WMo9 (#123) by r²SCAN => calculated band gap 0.00 eV